B4PAs2Sb (Pmm2)
functional: r²SCAN
ρ: 5.062 g/cm³
average nearest-neighbor distance: 2.036 Å
a-axis lattice constant: 3.420 Å
b: 6.860 Å
cell parameter along the c axis: 4.835 Å
avg. NN distance at the B site (4 neighbors): 2.100 Å

ZrHf2Te5Se (Cm)
functional: r²SCAN+D3(BJ)
ρ: 7.148 g/cm³
average nearest-neighbor distance: 2.809 Å
a-axis lattice constant: 15.04 Å
b: 3.938 Å
cell parameter along the c axis: 9.583 Å
lattice angle β of the conventional cell: 107.5 deg

HgCd5S4Se2 (P-3m1)
functional: r²SCAN
ρ: 6.811 g/cm³
average nearest-neighbor distance: 2.758 Å
a-axis lattice constant: 3.920 Å
cell parameter along the c axis: 19.21 Å
avg. NN distance at the Hg site (6 neighbors): 2.777 Å

La3In2Ge (P-3m1)
functional: r²SCAN
ρ: 6.814 g/cm³
average nearest-neighbor distance: 3.264 Å
a-axis lattice constant: 5.453 Å
cell parameter along the c axis: 6.803 Å
avg. NN distance at the Ge site (8 neighbors): 3.294 Å